DFT results

NiAl(110) (clean surface), Cl atom (bonded to Al and 2 Ni of the surface) of reacted SiHCl3 (split into Cl2HSi (on Ni) and Cl (on Al and Ni)), areal coverage of 1.08 per square nanometer by r2SCAN+rVV10 (remark: other products may be lower) -> length of the Cl-Al bond to the substrate 2.31 angstrom, smallest r(Cl–Ni) to a substrate atom 2.43 angstrom, longest Cl–Ni(surf) bond length 2.52 angstrom, perpendicular height above the outermost heavy atom of the adsorbate-free substrate 1.7 angstrom
AlN(10-10) (clean surface), Cl atom (bonded to Al, and to Al of the surface; one of 2 alike) of intact adsorbed AlCl3, areal coverage of 1.08 per square nanometer by r2SCAN+rVV10 (remark: at best metastable, as a reacted form is lower) -> Cl–Al bond length 2.41 angstrom, length of the Cl-Al bond to the substrate 2.34 angstrom, perpendicular height above the outermost heavy atom of the adsorbate-free substrate 2.1 angstrom
Si(100)-(2×1) with the dangling bond of every dimer atom saturated by one Cl, surface Cl atom (bonded to Al of the adsorbate; 2.5 Å above the adsorbate-free surface's top heavy atom) beside reacted AlMe2Cl (split into CH3AlCl2 (with Cl from the slab, with no bond to the surface) and CH3 (on Si)), areal coverage of 0.85 per square nanometer by r2SCAN+rVV10 (remark: other products may be lower) -> length of the Cl-Al bond to the adsorbed species 2.10 angstrom
bare a-Al2O3, Cl atom (bonded to Al of the surface; one of 2 alike) of reacted SiCl4 (split into Cl2Si (on O) and 2 × Cl (on Al)), areal coverage of 0.90 per square nanometer by r2SCAN+rVV10 (remark: one small patch, and a learned potential made the glass; other products may be lower) -> length of the Cl-Al bond to the substrate 2.20 angstrom, perpendicular height above the outermost heavy atom of the adsorbate-free substrate 0.5 angstrom
clean Al(111) surface, Cl atom (bonded to Al of the surface) of the adsorbed product of the step MoCl4* → MoCl3* + Cl* (earlier: MoCl5 dissociates at its bond to Cl), areal coverage of 0.91 per square nanometer by r2SCAN+rVV10 (remark: the product may have lower forms) -> length of the Cl-Al bond to the substrate 2.11 angstrom, perpendicular height above the outermost heavy atom of the adsorbate-free substrate 3.5 angstrom